Simulation summary

Within DFT-r2SCAN, KNa (Pm-3m) (remark: doubtful: it includes the strain energy of another functional's geometry) is found to have a mixing energy relative to Na and K in the Im-3m structure of 22.82 meV atom⁻¹.